With DFT-PBEsol, we obtain for CoGeF$_{4}$ in C2/c a net magnetization of 0.50 μ_B/atom.
Calculations on V6NiP in Pm-3 with DFT-PBEsol yield a net magnetization of 0.13 μ_B/atom.
With DFT-PBEsol, we obtain for CoPd5 in Cmmm (spins up-up-down) a net magnetization of 0.21 μ_B/atom.
Calculations on Sn$_{3}$Np in Pm$\bar{3}$m with HISS yield a net magnetization of 0.00 μ_B/atom.
With DFT-PBEsol, we obtain for CsCr5Se8 in C2/m (at 0.5 GPa) a net magnetization of 1.07 μ_B/atom.
Calculations on V2Pt2Se7Te in P3m1 (spins ferromagnetic) with DFT (LDA) yield a net magnetization of 0.18 μ_B/atom.
Calculations on W3Ni in Pm-3n (on the lattice of Cr3Ni) with DFT-PBEsol yield a net magnetization of 0.00 μ_B/atom.
Calculations on VTiS$_{4}$ in P$\bar{3}$m1 with rVV10 yield a net magnetization of 0.16 μ_B/atom.